Q: What does OFR2 give for Te_As (6-fold site) in WAs2 in C2/m (site fraction 1/24)?
A: The DOS near EF (about ±0.4 eV) is 0.426 states/eV per atom.

Task: estimate the GGA-PBEsol result for the (100) facet of BaAu2InSn in I-4m2 (4.6 Å thick layer).
Answer: WF 3.7 eV

Task: estimate the r2SCAN meta-GGA result for Bi_Te in InTeS in Cmcm (site fraction 1/12).
Answer: DOS near EF (about ±0.4 eV) 0.173 states/eV per atom

Q: What does DFT-LDA give for the (0001) facet of Ca3WN3 in P6_3/m (10.0 Å thick layer) (remark: doubtful: it includes the strain energy of another functional's geometry)?
A: The E_surf is 0.9 J/m².

Q: What does DFT-LDA give for the (100) surface of PdNi4 in C2/m (10.8 Å film)?
A: The net magnetic moment μ is 0.6 μB/atom.

Task: estimate the DFT-LDA result for S substituting for Cl in Zr2Br3Cl3 in P-62m (1 in 9) (remark: doubtful: the cells may differ in a second way, such as a distortion that only some of them made, so their differences needn't come from the stated change).
Answer: calculated largest energy gap near the Fermi level 0.733 eV and calculated HOMO-LUMO gap 0.000 eV

Q: What does GGA-PBEsol give for W_Cd in CdIn2O4 in I4_1/amd (site fraction 1/4) (remark: doubtful)?
A: The substitutional energy is 2.4 eV.

Task: estimate the r2SCAN+SOC result for the (100) surface of HfNb5C4 in C2/m (19.9 Å film).
Answer: DOS near EF (about ±0.2 eV) 0.478 states/eV per atom

Q: What does HSE12s give for the (100) facet of MgGaAs in C2 (11.1 Å thick layer)?
A: The IP is 4.6 eV.

Task: estimate the BEEF-vdW result for InAlTe2 in R3m (remark: doubtful: it includes the strain energy of another functional's geometry).
Answer: enthalpy of formation -0.3 eV per atom

Q: What does MS-PBEl give for Cd substituting for Mg in CaMg4Sn3 in P4/mmm (6.25% Cd)?
A: The DOS near EF (about ±0.4 eV) is 0.246 states/eV per atom.

Q: What does DFT-LDA give for TlInZrBr6 in R3 (remark: doubtful: it includes the strain energy of another functional's geometry)?
A: The alloy formation enthalpy from the R-3 parent compounds Tl2ZrBr6 and In2ZrBr6 is 0.267 meV per atom.

Task: estimate the r2SCAN meta-GGA result for MnRu3 in Pmmn.
Answer: enthalpy of formation 0.1 eV per atom

Task: estimate the MS0 result for the (100) facet of KNaLaNbO5 in P4/nmm (8.6 Å thick layer) (remark: doubtful: it includes the strain energy of another functional's geometry).
Answer: E_surf 0.8 J/m²

Q: What does r2SCAN+SOC give for Hf_Ta in Ta2V2C3 in P-1 (site fraction 1/10)?
A: The DOS near EF (about ±0.4 eV) is 0.474 states/eV per atom.

Task: estimate the r2SCAN meta-GGA result for V substituting for Pt in PtCu3 in Pm-3m (1 in 8).
Answer: unit-cell edge length a 3.684 Å, doped-site bond distance d_avg, averaged over the 12 nearest neighbours 2.597 Å and volume change per atom 0.045 %